First-principles data

| Crystal | Space group | Functional | Result |
|---|---|---|---|
| CsAgZnCl5 | C2/c | r²SCAN+rVV10 shifted to the HSE06 gap | refractive index at long wavelengths 2.35; electronic permittivity 5.53; refractive index at 589 nm 1.57; birefringence at long wavelengths 1.381; birefringence at 589 nm 1.613; onset of direct absorption at 1 per μm 1.41 eV |
| C9H10N4O2 | No. 2 | r²SCAN+rVV10 shifted to the HSE06 gap | refractive index at long wavelengths 1.85; electronic permittivity 3.44; refractive index at 589 nm 1.97; birefringence at long wavelengths 0.622; birefringence at 589 nm 0.830; onset of direct absorption at 1 per μm 3.08 eV |
| Tl4SmDy3S8 | No. 166 | r²SCAN+rVV10 shifted to the HSE06 gap | refractive index at long wavelengths 2.59; electronic permittivity 6.68; refractive index at 589 nm 2.76; birefringence at long wavelengths 0.070; birefringence at 589 nm 0.088; onset of direct absorption at 1 per μm 3.19 eV |
| Rb2Np2SnSe6 | C2/m | r²SCAN+rVV10 shifted to the HSE06 gap | refractive index at long wavelengths 2.52; electronic permittivity 6.33; refractive index at 589 nm 2.61; birefringence at long wavelengths 0.408; birefringence at 589 nm 0.409; onset of direct absorption at 1 per μm 1.46 eV |
| cubic AgNbO3 | - | r²SCAN shifted to the HSE06 gap | refractive index at long wavelengths 2.42; electronic permittivity 5.84; refractive index at 589 nm 2.56; Abbe number 12; onset of direct absorption at 1 per μm 3.02 eV; calculated onset above band gap 0.30 eV |
| C14H10Br2CoN2S2 | No. 13 | r²SCAN+rVV10 shifted to the HSE06 gap | refractive index at long wavelengths 1.84; electronic permittivity 3.37; refractive index at 589 nm 1.88; birefringence at long wavelengths 0.258; birefringence at 589 nm 0.279; Abbe number 28 |
| spinel MgSc2Se4 | Fd-3m | r²SCAN shifted to the HSE06 gap | refractive index at long wavelengths 2.54; electronic permittivity 6.46; refractive index at 589 nm 2.81; onset of direct absorption at 1 per μm 2.44 eV; calculated onset above band gap 0.41 eV; onset of direct absorption at 10 per μm 3.06 eV |
| HfTi3O8 | P-1 | r²SCAN shifted to the HSE06 gap | refractive index at long wavelengths 2.35; electronic permittivity 5.52; refractive index at 589 nm 2.43; birefringence at long wavelengths 0.118; birefringence at 589 nm 0.137; Abbe number 23 |